Simulation summary

tetragonal YSc$_{2}$AlN$_{4}$ in I$\bar{4}$m2
functional: DFT-r2SCAN
remark: doubtful: it includes the strain energy of another functional's geometry
formation enthalpy: -1.7 eV per atom